Computed values

According to rVV10, C₂H₄Se₂ (space group Pna2₁) has a hole eff. mass (directional harmonic avg.) of 2.280 m_0.
According to AM05, MgPb₂ZnTe₄ (space group Pmm2) has a hole eff. mass (directional harmonic avg.) of 0.411 m_0.